DFT results

crystal	symmetry	system	theory	remark	result
Li2CuSn2	I41/amd	-	PBEsol	-	density of states within about 0.2 eV of the Fermi level 0.273 states/eV per atom
Co3Al4	R-3m	-	PBEsol	-	density of states within about 0.2 eV of the Fermi level 0.702 states/eV per atom; shear modulus (Hill average) 91.75 GPa; Young's modulus (Hill average) 230.8 GPa; elastic constant C11 300.0 GPa; elastic constant C12 102.5 GPa; elastic constant C13 86.75 GPa
CoFe₅Mn₂	R3m, No. 160	(112̄0) surface plane, 6.0 Å film	r2SCAN	-	density of states within about 0.2 eV of the Fermi level 0.539 states/eV per atom; spin polarisation near the Fermi level -51.17 %; largest spin moment on one atom 4.095 μB
CuPtFe	Imm2, No. 44	(100) surface plane, 6.7 Å film	TASK	-	density of states within about 0.2 eV of the Fermi level 0.437 states/eV per atom; spin polarisation near the Fermi level -46.73 %; largest spin moment on one atom 3.474 μB
HfZr2Rh3	Immm	-	SCAN+rVV10	-	density of states within about 0.2 eV of the Fermi level 0.423 states/eV per atom
Zn₃CuSr	Cmcm, No. 63	-	r2SCAN	-	density of states within about 0.2 eV of the Fermi level 0.531 states/eV per atom
Rh₂Ti	Cmmm, No. 65	(100) surface plane, 7.6 Å film	PBEsol	-	density of states within about 0.2 eV of the Fermi level 0.797 states/eV per atom
SrMg2Ag4	I4/mmm	(100) surface, 10.7 Å film	HISS	doubtful	density of states within about 0.2 eV of the Fermi level 0.393 states/eV per atom
Cu₂LaP₂	P3̄m1, No. 164	(101̄1) surface plane, 12.1 Å film	HSE06	-	density of states within about 0.2 eV of the Fermi level 0.515 states/eV per atom
Fe2Hf3Si4	C2/m	-	PBEsol	-	density of states within about 0.2 eV of the Fermi level 0.492 states/eV per atom; shear modulus (Hill average) 105.4 GPa; Young's modulus (Hill average) 264.3 GPa; Poisson's ratio (Hill average) 0.254; longitudinal speed of sound in a polycrystal 5.792 km/s; transverse speed of sound in a polycrystal 3.327 km/s
PtFe₃	P6₃/mmc, No. 194	(0001) surface plane, 19.2 Å film	PBEsol	-	density of states within about 0.2 eV of the Fermi level 1.202 states/eV per atom; spin polarisation near the Fermi level -44.16 %; largest spin moment on one atom 2.822 μB
BaNiGa3	I4mm	(100) surface, 8.8 Å film	HSE06	doubtful	density of states within about 0.2 eV of the Fermi level 0.466 states/eV per atom